Simulation summary

compound & space group & functional & interband imaginary permittivity ε″ at 0.5 eV & interband imaginary permittivity ε″ at 0.75 eV & interband imaginary permittivity ε″ at 1 eV & interband imaginary permittivity ε″ at 1.25 eV & interband imaginary permittivity ε″ at 1.5 eV & interband imaginary permittivity ε″ at 2 eV \\
\hline
tetragonal ZrCrP & P4/nmm, tetragonal & r²SCAN & 55 & 45 & 47 & 44 & 27 & 20 \\